According to MACE-MPA-0 (machine-learned potential), the Cu<sub>Co</sub> defect in CoNi<sub>3</sub>Al<sub>4</sub> (C2/m, no. 12) (1 in 4) has a substitution energy of 0.77 eV. At the r2SCAN+D3(BJ) level, the Ga<sub>In</sub> defect (site 2 of 2) in In<sub>2</sub>Al<sub>3</sub>BAs<sub>6</sub> (Cm, no. 8) (1 in 6) shows a substitution energy of -0.36 eV. According to PET-MAD-S 1.6 (machine-learned potential), the Zr<sub>Ca</sub> defect (site 2 of 3) in ordered Sr<sub>0.5</sub>Ca<sub>2.5</sub>Mg<sub>2</sub> (P4/mmm, no. 123) (1 in 20) has a substitution energy of 1.49 eV. At the PET-OMat-S (machine-learned potential) level, the Cd<sub>Au</sub> defect in BaAuCu (P-6m2, no. 187) (1 in 8) shows a substitution energy of 0.87 eV. At the DFT-HSE06 level, the Cd<sub>B</sub> defect in Mg<sub>3</sub>BN<sub>3</sub> (P4/mmm, no. 123) (1 in 4) (remark: doubtful: it includes the strain energy of another functional's geometry) shows a substitution energy of 5.37 eV. At the DFT-PBEsol level, W substituting for Mo (3-fold site) in HfMoCN (P31m) (1 in 9) shows a substitution energy of 0.12 eV. At the DFT-HSE06 level, Pb substituting for Ga in Nb2GaC (R-3m) (1 in 7) shows a substitution energy of 1.06 eV. At the DFT-HSE06 level, the Au<sub>P</sub> defect (site 4 of 4) in black ZnP<sub>2</sub> (1 in 16) (remark: doubtful: it includes the strain energy of another functional's geometry) shows a substitution energy of 1.72 eV. At the DFT-PBEsol level, the Ga<sub>Au</sub> defect in Mg<sub>2</sub>PdAu<sub>4</sub>Zn (P4/mmm, no. 123) (1 in 16) shows a substitution energy of 0.07 eV. At the r2SCAN+SOC level, Bi substituting for Ge (site 3 of 6) in SnSi3CGe3 (Pm) (1 in 12) (remark: doubtful: it includes the strain energy of another functional's geometry) shows a substitution energy of 1.62 eV. According to DFT-PBEsol, the Lu<sub>Y</sub> defect in YNi<sub>2</sub>Zn<sub>3</sub> (P6/mmm, no. 191) (1 in 6) has a substitution energy of 0.14 eV. According to DFT (LDA), Y substituting for In in thortveitite-type In2Ge2O7 (C2/m) (1 in 6) (remark: doubtful: it includes the strain energy of another functional's geometry) has a substitution energy of -5.63 eV. At the DFT-PBEsol level, the Ir<sub>Rh</sub> defect (site 3 of 3) in LaRh<sub>3</sub> (C2/m, no. 12) (1 in 27) shows a substitution energy of -0.09 eV. According to DFT-PBEsol, Cr substituting for Al in Zr3AlC2 MAX phase (P63/mmc) (1 in 6) has a substitution energy of 2.63 eV. At the DFT (LDA) level, Hf substituting for Sc in MgSc2Ir (Fm-3m) (1 in 16) (remark: doubtful: it includes the strain energy of another functional's geometry) shows a substitution energy of 0.23 eV. At the DFT-PBEsol level, Pt substituting for Ta in Ta2VO6 (P42/mnm) (1 in 8) (remark: not the ground state) shows a substitution energy of 5.97 eV. At the r2SCAN+D3(BJ) level, Cl substituting for Te (site 1 of 4) in ZrSeTe (Cm) (1 in 12) shows a substitution energy of -1.42 eV. According to PET-OMat-S (machine-learned potential), Tl substituting for Al (11-fold site) in delta-Pd2Al3 (P-3m1) (1 in 27) has a substitution energy of 1.65 eV. According to DFT-HSE06, the P<sub>Ge</sub> defect (site 5 of 6) in Ge<sub>6</sub>C (C2/m, no. 12) (1 in 24) (remark: doubtful: it includes the strain energy of another functional's geometry) has a substitution energy of 0.13 eV. According to MACE-MPA-0 (machine-learned potential), Y substituting for Gd in GdAg2 (I4/mmm) (1 in 9) has a substitution energy of -0.15 eV. According to DFT-HSE06, Zn substituting for Pt in TaPt (Pmma) (1 in 16) (remark: doubtful: it includes the strain energy of another functional's geometry) has a substitution energy of 1.64 eV. According to SCAN+rVV10, the P<sub>Si</sub> defect (site 1 of 2) in Sn<sub>3</sub>Ge<sub>2</sub>Si (Pmm2, no. 25) (1 in 4) (remark: doubtful: it includes the strain energy of another functional's geometry) has a substitution energy of 0.16 eV. At the DFT-r2SCAN level, the Mn<sub>Co</sub> defect in CoSnF<sub>6</sub> (R-3, no. 148) (1 in 4) shows a substitution energy of -2.08 eV. At the rev-vdW-DF2 level, the Te<sub>Sb</sub> defect (site 1 of 3) in Al<sub>8</sub>P<sub>2</sub>As<sub>3</sub>Sb<sub>3</sub> (Cm, no. 8) (1 in 12) (remark: doubtful: it includes the strain energy of another functional's geometry) shows a substitution energy of 0.06 eV.